DFT results

r²SCAN predicts that a film, in (010) orientation, of Rb₂AgNbS₄ (about 14 Å thick, with Te for the outermost S) has an electron affinity (EA) of 3.7 eV.